compound  symmetry  system  method  remark  theoretical band gap [eV]
Fe₃CuBi₂Sb₂Te₄  P1  superlattice with 2/2 periodicity  HISS  not the ground state  0.00